Simulation summary

[HSE] MgBe2S3 in Cc, (010) surface, ending in MgBeS over S, from the bulk band edges: ionization potential = 6.66 eV
[HSE] (101) Ag2GaAlTe4 surface in I-4, terminated by Te over Ga, from the bulk band edges: ionization potential = 5.56 eV
[r2SCAN+rVV10] (010) BaAu2GeSe4 surface in I222, terminated by 2 Se over BaAu2Ge, from the bulk band edges: ionization potential = 5.13 eV
[HSE] Ca6As3P in P21/c, (001) surface, ending in half a plane of Ca2As2 over 2 Ca, AsP, 2 Ca and Ca2As2, from the bulk band edges: ionization potential = 3.80 eV
[r²SCAN] (001) RuMo2S4 surface in P-1, terminated by S over S and Ru, from the bulk band edges: ionization potential = 5.60 eV
[HSE] (001) CoGa2Se4 surface in I-4, terminated by half a layer of Ga over 2 Se, from the bulk band edges: ionization potential = 6.37 eV
[r²SCAN] (110) B1 SrO surface, terminated by SrO over SrO, from the bulk band edges: ionization potential = 3.94 eV
[HSE] CaTaO2N in Pmc21, (110) surface, ending in O over Ta, O and Ca2ON, from the bulk band edges: ionization potential = 5.87 eV
[r²SCAN] (112) Si2BAs surface in I-42d, terminated by Si over Si and BAs, from the bulk band edges: ionization potential = 5.18 eV
[r²SCAN] Na2NbO2(AsO4) in C2/c, (001) surface plane, terminated by half a layer of O over O, NaOAs, Nb, 2 O, O, 2 Na, O, 2 O, Nb, NaOAs, O, 2 O and O, from the bulk band edges: ionization potential = 7.84 eV
[HSE] (110) AgCd2AlSe4 surface in I-42m, terminated by AgAlSe2 over Se, from the bulk band edges: ionization potential = 6.28 eV
[r2SCAN+U] (101) FeIn(AsO4)2 surface in I-4m2, terminated by Fe over 2 O, from the bulk band edges: ionization potential = 7.95 eV